Calculated properties

Crystal & Symmetry & Method & Atomic volume [Å³ per atom] \\
\hline
ZrSn$_3$Se$_8$ & P$\bar{3}$m1 & SevenNet-l3i5+D3(BJ) (machine-learned potential) & 25.9 \\